DFT results

Crystal & System & Functional & Remark & ¹⁷O quadrupole coupling constant (C_Q) [MHz] \\
\hline
amorphous InGaZnO4 (cooled at 3 K/ps) & O atom (bonded to 1 In and 2 Ga; 3.81 Å from the defect) at interstitial H (charge -1; as a hydroxyl; nearest metals Ga at 2.3 Å, Ga at 2.5 Å, In at 2.7 Å, In at 2.9 Å and Ga at 2.9 Å) & HSE06 on r2SCAN geometries & such values missed their lab check; a learned potential made the glass; it may ionize in a larger cell; metals trap two of the electrons, and in HSE06 such forms are almost never as stable as charge +1; includes a lasting rearrangement of the glass & 6.02 \\